| Crystal | Space group | Functional | Formation energy from the elements [eV per atom] |
|---|---|---|---|
| orthorhombic CaInI3 | Cmcm | r2SCAN+rVV10 | -1.30 |